(211)-oriented silver plumbite surface (C2/c) by r2SCAN -> ionization energy 5.12 eV